Computed values

Ga2InHf2N5 [R-3m] by SevenNet-l3i5 (machine-learned potential) => lowest Γ-point phonon frequency excluding acoustic modes (imaginary reported as negative) -107.8 1/cm
MgGeN<sub>2</sub> [R3m, rhombohedral], +1.5% biaxial strain in the (0001) plane by DFT (r2SCAN) => lowest Γ-point phonon frequency excluding acoustic modes (imaginary reported as negative) 157.0 1/cm
GaAl<sub>2</sub>As<sub>3</sub> (gallium aluminum arsenide) [Imm2, orthorhombic] by DFT (r2SCAN) => lowest Γ-point phonon frequency excluding acoustic modes (imaginary reported as negative) 90.46 1/cm
HfO2 [Pca21], +3% biaxial strain in the (001) plane by DFT (PBEsol) => lowest Γ-point phonon frequency excluding acoustic modes (imaginary reported as negative) 103.6 1/cm, direction-averaged optical dielectric constant 5.067, static refractive index n(0) averaged over directions 2.251; vs expt.: unstrained HfO2 (phase not stated): electronic permittivity 4 (from refractive index squared), refractive index 2.08 (at 480 nm)
InN (indium nitride), at 1.5 GPa by PET-MAD-S 1.6 (machine-learned potential) => lowest Γ-point phonon frequency excluding acoustic modes (imaginary reported as negative) 86.96 1/cm
In2SeS [P-3m1] by PET-OMAD-S+D3(BJ) (machine-learned potential) => lowest Γ-point phonon frequency excluding acoustic modes (imaginary reported as negative) 23.50 1/cm
BiScAl2O6 [I-42m] by DFT (PBEsol) => lowest Γ-point phonon frequency excluding acoustic modes (imaginary reported as negative) -222.8 1/cm
Mg<sub>2</sub>SSe [P3m1, trigonal] by PET-OMat-S (machine-learned potential) => lowest Γ-point phonon frequency excluding acoustic modes (imaginary reported as negative) 69.45 1/cm
PdCuAl<sub>4</sub> intermetallic [P4/mmm, tetragonal] by PET-OMat-S (machine-learned potential) => lowest Γ-point phonon frequency excluding acoustic modes (imaginary reported as negative) 67.53 1/cm
ZnHfO<sub>3</sub> (zinc hafnium oxide) [R3c, rhombohedral] by DFT (PBE) => lowest Γ-point phonon frequency excluding acoustic modes (imaginary reported as negative) 63.14 1/cm
SnGe<sub>4</sub>SSe<sub>4</sub> [C2/m, monoclinic] by rev-vdW-DF2 => lowest Γ-point phonon frequency excluding acoustic modes (imaginary reported as negative) -99.27 1/cm
HfSnS<sub>4</sub> (hafnium tin sulfide) [P2<sub>1</sub>/m, monoclinic], on the lattice of HfTiS4 by PET-OMat-S (machine-learned potential) => lowest Γ-point phonon frequency excluding acoustic modes (imaginary reported as negative) 35.60 1/cm
WMoSe<sub>4</sub> (tungsten molybdenum selenide) [P-6m2, hexagonal] by rev-vdW-DF2 => lowest Γ-point phonon frequency excluding acoustic modes (imaginary reported as negative) 23.73 1/cm
Re<sub>2</sub>CoGa intermetallic [Fm-3m, cubic] by MACE-MPA-0 (machine-learned potential) => lowest Γ-point phonon frequency excluding acoustic modes (imaginary reported as negative) 71.62 1/cm
MnAuC<sub>2</sub>O<sub>6</sub> [R-3, rhombohedral] by PET-OMat-S (machine-learned potential) => lowest Γ-point phonon frequency excluding acoustic modes (imaginary reported as negative) -108.5 1/cm
HfPt3Te8 [C2/m] by PBE+D3(BJ) => lowest Γ-point phonon frequency excluding acoustic modes (imaginary reported as negative) -49.75 1/cm
TiMoN<sub>2</sub> (titanium molybdenum nitride) [P6<sub>3</sub>/mmc, hexagonal], -3% biaxial strain in the (0001) plane, other dimensions held by PET-OMat-S (machine-learned potential) => lowest Γ-point phonon frequency excluding acoustic modes (imaginary reported as negative) 137.2 1/cm
TaNb<sub>2</sub>C<sub>3</sub> (tantalum niobium carbide) [R32, rhombohedral], +3% uniaxial strain along [0001], other dimensions held by DFT (PBEsol) => lowest Γ-point phonon frequency excluding acoustic modes (imaginary reported as negative) 149.4 1/cm
LaLuO<sub>3</sub> (lanthanum lutetium oxide) [P3m1, trigonal] by DFT (PBE) => lowest Γ-point phonon frequency excluding acoustic modes (imaginary reported as negative) 95.53 1/cm
HgCdSSe [R3m, rhombohedral], -1% uniaxial strain along [0001] by MACE-MPA-0 (machine-learned potential) => lowest Γ-point phonon frequency excluding acoustic modes (imaginary reported as negative) 25.59 1/cm
La<sub>2</sub>RuAlO<sub>6</sub> (lanthanum ruthenium aluminum oxide) [C2/m, monoclinic] by MACE-MPA-0 (machine-learned potential) => lowest Γ-point phonon frequency excluding acoustic modes (imaginary reported as negative) 87.01 1/cm
Cd4SSeTe2 [Pm], +3% biaxial strain in the (001) plane by DFT (PBEsol) => lowest Γ-point phonon frequency excluding acoustic modes (imaginary reported as negative) 28.78 1/cm
Sb<sub>2</sub>Se<sub>2</sub>Te, isolated sheet, +3% biaxial strain in its plane by MACE-MPA-0 (machine-learned potential) => lowest Γ-point phonon frequency excluding acoustic modes (imaginary reported as negative) 42.56 1/cm
SnGe<sub>7</sub> (tin germanide) [Pmm2, orthorhombic] by DFT (r2SCAN) => lowest Γ-point phonon frequency excluding acoustic modes (imaginary reported as negative) 61.82 1/cm
Hg<sub>4</sub>Mg<sub>2</sub>S<sub>5</sub>Se [P3m1, trigonal] by PET-OMat-S (machine-learned potential) => lowest Γ-point phonon frequency excluding acoustic modes (imaginary reported as negative) 19.84 1/cm
In<sub>3</sub>GaN<sub>4</sub> (indium gallium nitride) [P-43m, cubic] by PBE+D3 => lowest Γ-point phonon frequency excluding acoustic modes (imaginary reported as negative) 105.1 1/cm
Sn5C4Ge [R3m] by PET-MAD-S 1.6 (machine-learned potential) => lowest Γ-point phonon frequency excluding acoustic modes (imaginary reported as negative) 40.47 1/cm
InGa<sub>4</sub>P<sub>3</sub>As<sub>2</sub> [Cm, monoclinic] by PET-OMAD-S (machine-learned potential) => lowest Γ-point phonon frequency excluding acoustic modes (imaginary reported as negative) 59.50 1/cm
Sc<sub>4</sub>InN<sub>5</sub> (scandium indium nitride) [C2/m, monoclinic] by r2SCAN+D3(BJ)-ATM => lowest Γ-point phonon frequency excluding acoustic modes (imaginary reported as negative) 134.5 1/cm, direction-averaged optical dielectric constant 8.641, static refractive index n(0) averaged over directions 2.939
Pd<sub>2</sub>Pb<sub>3</sub> intermetallic [P-3m1, trigonal] by PET-MAD-S 1.6 (machine-learned potential) => lowest Γ-point phonon frequency excluding acoustic modes (imaginary reported as negative) 52.22 1/cm
ScInN<sub>2</sub> (scandium indium nitride) [P4/mmm, tetragonal] by DFT (PBEsol) => lowest Γ-point phonon frequency excluding acoustic modes (imaginary reported as negative) 150.6 1/cm
Mo<sub>3</sub>WS<sub>5</sub>Se<sub>3</sub> [Pm, monoclinic] by PBE+D3(BJ) => lowest Γ-point phonon frequency excluding acoustic modes (imaginary reported as negative) 30.49 1/cm, direction-averaged optical dielectric constant 13.02, static refractive index n(0) averaged over directions 3.608